DFT results

We ran HSE06 hybrid DFT on a complex of a nitrogen atom occupying an oxygen lattice site and a sulfur atom occupying an oxygen lattice site (N_O–S_O) in α-quartz SiO₂ (P3₂21) (charge 0, spin 1/2, about C1 symmetry, nucleus: S with 2 Si at 2.09 Å, part of the defect, 2.78 Å from the atom with the most spin) and found that its ³³S NQCC is -16.9 MHz, its nuclear quadrupole coupling asymmetry η is 0.80, its net spin within the atom's Voronoi cell is 0.155 electrons, its Ns↑ − Ns↓ in the atom's PAW sphere is 0.008 electrons, its net p-electron spin within the atom's projector augmented-wave sphere is 0.102 electrons and its integrated d spin density inside the atomic PAW sphere is 0.002 electrons.